B4NP2As in R3m by mBJ -> hole effective mass (harmonic mean over directions) 0.335 mₑ
Mg3HfZrTiN6 in No. 5 by r²SCAN -> hole effective mass (harmonic mean over directions) 0.468 mₑ, Γ-point frequency of the computational cell's topmost phonon branch 679.6 cm⁻¹, formation energy referenced to the C2/m phases of Mg3HfTi2N6 and Mg3HfZr2N6 11.06 meV per atom
VRhGe in No. 216 by PBEsol -> hole effective mass (harmonic mean over directions) 0.451 mₑ, polycrystalline shear modulus in the Voigt-Reuss-Hill approximation 62.39 GPa, Hill Young's modulus E_H 168.6 GPa, C11 247.9 GPa, C12 158.4 GPa
ordered In0.4Al0.6P in No. 119 by LDA -> hole effective mass (harmonic mean over directions) 0.269 mₑ
BaSc2HfO6 in No. 146 by r²SCAN (remark: doubtful) -> hole effective mass (harmonic mean over directions) 3.184 mₑ
CaInAlCl6 in No. 149 by LDA (remark: doubtful) -> hole effective mass (harmonic mean over directions) 0.754 mₑ
Al6TeO12 in R-3 by PBEsol -> hole effective mass (harmonic mean over directions) 1.104 mₑ, polycrystalline shear modulus in the Voigt-Reuss-Hill approximation 115.7 GPa, Hill Young's modulus E_H 295.6 GPa, C11 377.8 GPa, C12 134.7 GPa
SrPbSb2O4Cl2 in No. 38 by optB86b-vdW (remark: doubtful) -> hole effective mass (harmonic mean over directions) 3.071 mₑ